Calculations on V2ReC (Cmcm) with r2SCAN meta-GGA yield a formation energy of -0.43 eV/atom.
With r2SCANh, we obtain for Ca8YIn15O32 (R-3m) a formation energy of -2.33 eV/atom.
Calculations on Sm3WO7 (C2221) with r2SCAN meta-GGA yield a formation energy of -3.32 eV/atom.
With r2SCAN+rVV10, we obtain for TlPd2Se3 (P-3m1) a formation energy of -0.45 eV/atom.
Calculations on Hf4PdC3 (R-3m) with r2SCAN meta-GGA yield a formation energy of -0.95 eV/atom.
With r2SCAN meta-GGA, we obtain for Hf5ZrN6 (C2/m) a formation energy of -1.89 eV/atom.
With r2SCAN+rVV10, we obtain for Mg4Te3Se (P-4m2) a formation energy of -1.12 eV/atom.
With r2SCAN meta-GGA, we obtain for MgHg3S4 (P-43m) a formation energy of -0.56 eV/atom.
Calculations on Cs2Pt(BrO3)6 (R-3) with r2SCAN meta-GGA yield a formation energy of -0.17 eV/atom.
With r2SCAN meta-GGA, we obtain for Co13Ni16 (I-43m) a formation energy of 0.06 eV/atom.
With r2SCAN meta-GGA, we obtain for Sr2SnO4 (P42/ncm) a formation energy of -2.65 eV/atom.
Experiment gives Ag2S (β, acanthite, P21/c) a formation enthalpy of -7.6 kcal/mol. With r2SCAN+rVV10, we obtain for Ag2S (P212121) a formation energy of -0.11 eV/atom.
With r2SCAN+U, we obtain for Na3Cu2FeO6 (C2/m) a formation energy of -1.33 eV/atom.
Calculations on KTc3As2 (C2/m) with r2SCAN meta-GGA yield a formation energy of -0.34 eV/atom.
Calculations on BaAu5 (P6/mmm) with revTPSS yield a formation energy of -0.38 eV/atom.
Calculations on TiBe15Si16As32 (I-4) with r2SCAN meta-GGA yield a formation energy of -0.28 eV/atom.
With r2SCAN meta-GGA, we obtain for YNiGe3 (Cmmm) a formation energy of -0.61 eV/atom.
Calculations on MgMnGe (P4/nmm) with r2SCAN meta-GGA yield a formation energy of -0.30 eV/atom.
With r2SCAN+U, we obtain for infinite-layer CaCuO2 a formation energy of -2.05 eV/atom.
Calculations on Fe10AlB3 (Fm-3m) with r2SCAN meta-GGA yield a formation energy of -0.12 eV/atom.
With r2SCAN+rVV10, we obtain for SrRu2Sb2 (I4/mmm) a formation energy of -0.50 eV/atom.
With r2SCAN+rVV10, we obtain for KTlS3 (Cmc21) a formation energy of -0.63 eV/atom.
With r2SCAN meta-GGA, we obtain for Co6Pd5 (P-1) (no spin) a formation energy of 0.49 eV/atom.
Calculations on Y2Si3O3N4 (P-421m) with DFT (PBEsol) yield a formation energy of -2.19 eV/atom.